DFT results

| compound | symmetry | case | functional | average distance between the defect N atom and 2 neighboring Ga atoms [Å] |
|---|---|---|---|---|
| InGaZnO$_4$ | P2/m | N$_\text{O}$-V$_\text{O}$ complex, row-type Ga/Zn arrangement, net charge: +1, defect symmetry: Cs | RPBE at r2SCAN's lattice | 1.873 |